Simulation summary

compound; case; functional; result
A15 IrV3; -1.2% biaxial strain parallel to (110); DFT (r2SCAN); "E_strained − E_unstrained 5.889 meV atom⁻¹; average in-plane stress (tensile positive) -5.718 GPa"
rhombohedral Bi2Se3; uniaxial strain ε = +1.5% along [1-100]; GFN1-xTB (tight binding); "E_strained − E_unstrained 0.922 meV atom⁻¹; uniaxial stress (+ tensile, − compressive) 0.776 GPa"